Simulation summary

[r²SCAN+rVV10//rev-vdW-DF2] CH₃OH* on Mo(321) with C5H5 preadsorbed at 2.4 nm⁻², A = 1.67 nm² (remark: the same calculation in rev-vdW-DF2 missed its lab check on clean surfaces; the layer has a lower arrangement that the search missed): surface binding energy of the adsorbate, E_b (negative if bound) = -0.75 eV
[LAK on r²SCAN geometries] amorphous ternary oxide containing gallium and zinc in a mole ratio of 2 to 1, Ga atom (bonded to 4 O; 3.93 Å from the defect) at an O vacancy holding two H (charge +2; as one H on metal and a hydroxyl; the missing O was bonded to 2 Ga and 2 Zn; nearest metals Ga at 1.9 Å, Zn at 1.9 Å, Ga at 2.4 Å, Zn at 2.5 Å and Zn at 3.3 Å) (remark: such values missed their lab check; a learned potential made the glass; the sign means little, as η is near 1): NQCC C_Q for Ga-71 = -13.9 MHz